First-principles data

saddle point for the gas-phase SiH(CH3)3 + N2H4 → Si(CH3)3(NHNH2) + H2 protonolysis reaction, singlet reaction channel by ωB97X-D3(BJ) -> breaking silicon–hydrogen bond distance 1.99 angstrom, order of the breaking silicon-hydrogen bond from Mayer analysis 0.47, breaking hydrogen–nitrogen bond distance 1.14 angstrom, order of the breaking hydrogen-nitrogen bond from Mayer analysis 0.57, d(Si–N) of the forming bond 1.91 angstrom, Mayer bond order between the bond-forming Si and N atoms 0.73
the second transition state in the aqueous cleavage of the Si-H bond of Si(AsH2)(SiH3)(OH)-H (a cluster model of silicon with arsenic) by HF2⁻, 3 further explicit waters, etchant at 1 mol/L, associative path; at this point: Si-H breaks and H transfer by B3LYP-D4/C-PCM -> Si(central)–H(leaving) bond length 1.811 angstrom, imaginary frequency (absolute value) 316 cm^-1
gas-phase reaction SiH3N(CH3)2 + HI → SiH2IN(CH3)2 + H2 by ωB97X-D3(BJ) -> distance between the Si and H atoms of the reacting bond in the first reactant 1.49 angstrom, Mayer bond order in reactant 1 of the Si–H bond involved in the reaction 0.95, Hirshfeld partial charge on the Si atom of the first reactant 0.34 e, r(H-I) for the reacting bond of reactant 2 1.61 angstrom, Mayer bond order of the reacting H-I bond in the second reactant 0.99
first transition state in the aqueous cleavage of the Si-H bond of Si(OSiH3)3-H (a cluster model of silicon's native oxide) by HF2⁻, 3 further explicit waters, etchant at 1 mol/L, associative path; at this point: Si-F forms and Si-O forms by B3LYP-D4/C-PCM -> Si(central)–H(leaving) bond length 1.480 angstrom, imaginary frequency (absolute value) 74 cm^-1
gaseous SiHCl2Br⁻, doublet, anion of: bromodichlorosilane by ωB97X-D3(BJ) -> internuclear separation R(Si–H) 1.486 angstrom, distance from the Si centre to the nearest ligand Cl atom 2.116 angstrom, longest centre–ligand distance r_max(Si–Cl) 2.237 angstrom, internuclear separation R(Si–Br) 2.484 angstrom, θ_min(Br–Si–Cl) 98 °, largest Br–Si–Cl bond angle 158 °
intermediate in the aqueous cleavage of the Si-H bond of SiH2F-H by OH⁻, 3 further explicit waters, etchant at 1 mol/L, associative path; at this point: adduct by B3LYP-D4/C-PCM -> Si(central)–H(leaving) bond length 1.493 angstrom, d(Si–O) of the new bond 1.850 angstrom, angle between the newly bound group and the leaving group at the reaction center 92 °
gaseous SiHF3⁺, doublet, cation of: trifluorosilane by ωB97X-D3(BJ) -> internuclear separation R(Si–H) 1.959 angstrom, r(Si-F) (center to ligand) 1.532 angstrom, F–Si–F interatomic angle 119 °, θ_min(F–Si–H) 95 °, largest F–Si–H bond angle 96 °
entrance-channel complex of the gas-phase SiHCl3 + Al(C2H5)3 → SiCl3CH2CH3 + AlH(C2H5)2 exchange reaction, S = 0 by ωB97X-D3(BJ) -> Si-H internuclear distance for the bond broken in going from reactants to products 1.46 angstrom, Mayer bond order for the silicon–hydrogen bond that undergoes cleavage in the reaction 0.93, Al-C internuclear distance for the bond broken in going from reactants to products 1.97 angstrom, Mayer bond order for the aluminum–carbon bond that undergoes cleavage in the reaction 1.05, Si-C internuclear distance for the bond formed in going from reactants to products 3.66 angstrom, MBO(Si–C) for the bond formed during the reaction 0.00